Simulation summary

We ran GGA-PBEsol on monoclinic PtPd4RuSi3 (Pm, #6) and found that its avg. NN distance at the Ru site (11 neighbors) is 2.733 Å.